Computed values

[HSE06 with spin-orbit coupling where it matters, averaged at 300 K] orthorhombic strontium stannate in Pnma, carriers: holes: average effective mass of holes with the HSE06 hybrid functional = 2.01 m_e
[a calculation of masses (PBEsol's bands fitted to HSE06's, with spin-orbit coupling)] Mg6SbAsN2 in P4/mmm, carriers: holes: average effective mass of holes with the HSE06 hybrid functional = 0.27 m_e, m_h* in the lightest direction (HSE06) = 0.13 m_e, HSE06 hole effective mass along the heaviest direction = 0.65 m_e, hole density-of-states effective mass (HSE06) = 0.33 m_e, assured hole density-of-states effective mass (HSE06) = 0.33 m_e, p-type Fermi surface complexity factor calculated with the HSE06 hybrid functional = 1.3